With ωB97X-D3(BJ), we obtain for the gas-phase addition MoO2F2 + HI → MoO(OH)F2I a Hirshfeld charge on the Mo in the product of 0.97 e.
With ωB97X-D3(BJ), we obtain for gas-phase NH3 activation by MoCl4 through oxidative addition to yield MoH(NH2)Cl4 (remark: a species has a lower, rearranged form) a Hirshfeld charge on the Mo in the product of 0.66 e.